[HISS] H_i near the SiO2/4H-SiC(0001) and (000-1) interfaces (structure model 3), 4.7 Å into the 4H-SiC from interface 2, the C face, (000-1), of 4H-SiC against SiO2, bonded to 1 C at charge +1, bonded to 3 Si at charge -1 (remark: one site in one model; the same calculation in HSE06 missed its lab check): effective correlation energy U (charge 0) = -1.16 eV